We ran transition-state theory on RPBE//r²SCAN+rVV10 on the reaction O-P(NMe2)2* + H2O → O-P(NMe2)(OH)* + HNMe2 (co-reactant's ligand exchange; following O-H* + P(NMe2)3 → O-P(NMe2)2* + HNMe2; the grafted P is bonded to one O of the surface) on α-cristobalite SiO$_2$(101) at a hydroxyl coverage of 4.9 nm⁻² (one OH per silanol Si) (periodic cell with a 1.63 nm² cross section) (remark: r2SCAN+rVV10 missed its lab check on barriers; a higher saddle may lie on the way; a lower path may exist) and found that its log10 of the rate constant (s⁻¹) for reaction from the adsorbed state at 300 °C is 1.4 and its log10 of the rate constant (s⁻¹) for reaction from the adsorbed state at 400 °C is 3.2.

When an O atom (neighbours Ga at 1.88 Å (which has 4 O), Zn at 1.99 Å (4 O), Zn at 2.08 Å (5 O), Zn at 2.20 Å (4 O); 2.79 Å from the defect) at an O vacancy (charge 0; the missing O was bonded to 2 In and 2 Zn; nearest metals Zn at 1.4 Å, In at 1.8 Å, Zn at 2.3 Å, In at 3.1 Å and Zn at 3.2 Å) in amorphous phase of In-Ga-Zn-O with 1:3:2 cation stoichiometry is calculated with r²SCAN with a full core hole (remark: such values missed their lab check; a learned potential made the glass), the defect-induced shift of the same atom's O K-edge onset is 0.16 eV and the O K-edge XANES centroid shift (same atom, with defect minus without) is 0.09 eV.

We ran binary-encounter-Bethe (BEB) theory on G0W0 levels//ωB97X-D3(BJ) on gaseous InMeCl (name: chloro(methyl)indium) (remark: not checked against measurements) and found that its electron ionization (EI) cross-section peak energy is 69 eV.

When a tetragonal P4mm PbZr$_{0.5}$Ti$_{0.5}$O$_3$(001) slab between two Ir-terminated IrAl(001) contacts held at the same potential (17 cation planes thick, ending in PbO, ordered alloy, CsCl-type IrAl strained to fit the film, abrupt single-domain model) is calculated with PBEsol with a finer k-mesh on r²SCAN+rVV10 geometries (remark: the same calculation in HSE06 missed its lab check; the electrode is strained by up to 5.7%), the Φ$_n$ (P pointing away from the interface) is 1.01 eV, the Schottky barrier for electrons Φ$_{Bn}$ (P toward the contact) is 1.06 eV, the E$_F$ − E$_V$ at the interface that the polarisation points away from is 1.38 eV and the hole Schottky barrier height with polarization pointing toward the interface is 1.33 eV.